DFT results

* alpha-quartz SiO2 in P3221, As on Si's site next to F on O's site, charge 0, C1 symmetry: PBEsol at r2SCAN's lattice length of the defect's F-Si bond 1.581 angstrom
* zircon-type HfSiO4, Si-on-Hf antisite defect neighboring F at the O position, charge state -1, C1 symmetry: PBEsol at r2SCAN's lattice length of the defect's F-Si bond 1.628 angstrom
* Si-I, F interstitial neighboring a Pt substitutional, 0 charge state, slightly distorted from Cs to C1 symmetry: HSE06 at r2SCAN's lattice length of the shortest F–Si bond at the defect center in a supercell of 64 lattice sites with single-k-point sampling 1.720 angstrom
* amorphous Si3N4 with NH2 and NH surface densities of 4.3 and 4.3 nm⁻², respectively, F atom (bonded to Si of the surface) of reacted MoF6 (split into F5Mo (on N) and F (on Si)), surface concentration Γ = 0.86 nm⁻²: r2SCAN+rVV10 (remark: one small patch, and a learned potential made the glass; the surface is metastable, as it has a lower form; other products may be lower) interatomic distance of the F-Si bond (adsorbate to substrate) 1.60 angstrom, vertical distance above the highest heavy atom of the adsorbate-free surface -0.1 angstrom